Calculations on Sr6InSbO2 (Fm-3m) with DFT (PBE) yield a magnetization M of 0.00 μB/atom. Calculations on tetragonal HfCrF6 (No. 139) with hybrid DFT (HSE06) yield a calculated band-gap energy of 3.89 eV. Calculations on HfTaTe4 (C2/m) with r²SCAN+rVV10 yield a volume of 28.9 Å3/atom. With DFT (r2SCAN), we obtain for monoclinic TaU2C2 (No. 12) a volume of 14.3 Å3/atom.